Calculated properties

1. Sr2Ru4GaGeAs2 in Amm2: DFT (PBEsol) (remark: doubtful: it relaxed to a cell whose proportions differ from the given one's by over 8%) volume 18.7 Å³ per atom